First-principles data

When the reaction O-Hf(NEtMe)3* → O-HfH(NEtMe)2* + MeN=CHMe (β-hydride elimination; following O-H* + Hf(NEtMe)4 → O-Hf(NEtMe)3* + HNEtMe; the grafted Hf is bonded to one O and one OH of the surface) on α-cristobalite SiO2(101) terminated by 4.9 non-geminal single silanol groups per nm² (periodic surface cell, 1.63 nm²) is calculated with r²SCAN+rVV10 (remark: the saddle may be that of another motion), the d(Hf–H) at the TS (bond formed) is 1.96 Å, the R(C-H) in the transition-state geometry, bond broken is 2.24 Å, the R(Hf-N) in the transition-state geometry, bond broken is 2.39 Å and the lower limit of the transition-state imaginary frequency is 107 cm⁻¹.